BaCu2GeSe4 in I222 by r2SCAN+rVV10 → calculated band gap Eg 0.27 eV [experiment: BaCu2GeSe4 (trigonal, P31): band gap 1.88 eV (single crystal)]
Lu2Ge2O7 in P-1, No. 2 by DFT (r2SCAN) → average partial charge on lutetium by Bader partitioning 2.27 e, average partial charge on germanium by Bader partitioning 2.48 e, average partial charge on oxygen by Bader partitioning -1.36 e
CaIrZnGa in Cmc2_1, No. 36 by DFT (r2SCAN) → L* value 81, CIE 1976 a* coordinate 1, CIE 1976 b* coordinate 4, CIELAB chroma 5
NdZnB5O10 in P2_1/c, No. 14 by DFT (r2SCAN) → number of 5d electrons per neodymium atom in filled states 1.1, VBM-referenced center of mass of the occupied Nd 5d partial DOS -2.87 eV, number of 3d electrons per zinc atom in filled states 10, VBM-referenced center of mass of the occupied Zn 3d partial DOS -3.96 eV, number of 2p electrons per boron atom in filled states 1.1, VBM-referenced center of mass of the occupied B 2p partial DOS -5.21 eV
Ni2Pt7 in P-31m by DFT (r2SCAN) → nearest-neighbour bond length d(Ni–Pt) 2.66 Å, Pt–Pt nearest-neighbor distance 2.68 Å
Sc4Zn2InGa in R-3m, No. 166 by DFT (r2SCAN) → unscreened Drude plasma energy 2.90 eV, lowest unscreened intraband plasma energy over electric-field directions 2.66 eV, lowest plasmon excitation energy 13.34 eV, solar absorptance of an opaque sample 47 %, visible light transmittance of a 10 nm film 23 %, width of the hyperbolic frequency range 0.00 eV
InTaTeO5(TeO3) in Pca2_1, No. 29 by DFT (r2SCAN) → average partial charge on indium by Bader partitioning 2.05 e, average partial charge on tantalum by Bader partitioning 3.05 e, average partial charge on tellurium by Bader partitioning 2.45 e, average partial charge on oxygen by Bader partitioning -1.25 e
K3Er2BiTe6 in C2/m by r2SCAN+rVV10 shifted to the HSE06 gap → refractive index extrapolated to infinite wavelength 2.70, high-frequency dielectric constant 7.27, refractive index at a wavelength of 589 nm 3.05, long-wavelength birefringence 0.225, birefringence (λ = 589 nm) 0.378, V-number 5.3
CsK2Mo3F12 in R-3m by r2SCAN+U → conduction-band density-of-states effective mass 1.6 m_e, conduction-band effective DOS at room temperature 5.3e+19 cm⁻³, separation between the lowest conduction band and the next one of the same spin 0.38 eV, energy separation to the opposite-spin conduction band minimum 0.12 eV, mh 6.0 m_e, hole DOS effective mass 6.9 m_e
Sc2ZrNi4Si4 in Immm, No. 71 by DFT (r2SCAN) → Vzz(Sc) -1.24 ×10²¹ V/m², EFG asymmetry parameter η at the Sc site 0.98, Sc quadrupolar coupling constant CQ (absolute value) 6.59 MHz, position of the highest-frequency peak in the scandium NQR spectrum 1.27 MHz, Vzz(Zr) 1.30 ×10²¹ V/m², EFG asymmetry parameter η at the Zr site 0.27
MgHfNi2 in Fm-3m, No. 225 by DFT (r2SCAN) → DOS at EF with SOC 0.62 per eV per atom, cohesion energy calculated with SO coupling 4.55 eV per atom
RhInSn3 in C2/m by DFT (r2SCAN) → imaginary part of the dielectric constant due to interband transitions at 0.5 eV 62, imaginary part of the dielectric constant due to interband transitions at 0.75 eV 42, imaginary part of the dielectric constant due to interband transitions at 1 eV 49, imaginary part of the dielectric constant due to interband transitions at 1.25 eV 43, imaginary part of the dielectric constant due to interband transitions at 1.5 eV 40, imaginary part of the dielectric constant due to interband transitions at 2 eV 36
hcp Re by DFT (r2SCAN) → N_5d(EF) of Re in states/(eV·Re atom) 0.62
C18H22CuN4O8S2 in P-1, No. 2 by r2SCAN+rVV10 → effective mass of holes in the [1−10] direction 2.8 m_e
K2SrAsS4 in P1, No. 1 by r2SCAN+rVV10 → volume 28.1 A^3/atom
MgGe(PO4)2 in C2/m, No. 12 by DFT (r2SCAN) → conduction-band density-of-states effective mass 0.60 m_e, conduction-band effective DOS at room temperature 1.2e+19 cm⁻³, E_CB2 − E_CB1 3.40 eV, mh 2.2 m_e, hole DOS effective mass 3.7 m_e, valence-band effective DOS at room temperature 1.8e+20 cm⁻³
ordered LaMg0.5Zn0.5 in P4/mmm, No. 123 by DFT (r2SCAN) → average partial charge on lanthanum by Bader partitioning 0.89 e, average partial charge on magnesium by Bader partitioning -0.48 e, average partial charge on zinc by Bader partitioning -1.29 e
BaCoGa6 in P4/mmm, No. 123 by DFT (r2SCAN) → mean Bader atomic volume of barium 25.0 Å^3, mean Bader atomic volume of cobalt 15.2 Å^3, mean Bader atomic volume of gallium 19.2 Å^3
Mg3PdZn2 in Cmmm by DFT (r2SCAN) → elastic stiffness C11 137 GPa, elastic stiffness C12 10.3 GPa, elastic stiffness C13 65.0 GPa, elastic stiffness C22 138 GPa, elastic stiffness C23 61.7 GPa, elastic stiffness C33 92.5 GPa
InSnVF6 in P1, No. 1 by r2SCAN+U+rVV10 → magnetic moment on the vanadium atom 1.50 μB
C3H5F5N2O2V2 in P2_1, No. 4 by r2SCAN+rVV10 → net magnetic moment μ 0.00 μB per atom
LiCaYS3 in C2/m, No. 12 by DFT (r2SCAN) → formation energy from the elements -2.19 eV per atom
CrAu3 in I4/mmm, No. 139 by DFT (r2SCAN) → largest local spin moment inside an integration sphere 3.83 μB
Na2GdTbO4 in I-4m2, No. 119 by DFT (r2SCAN) → hole effective mass in the ab plane 0.84 m_e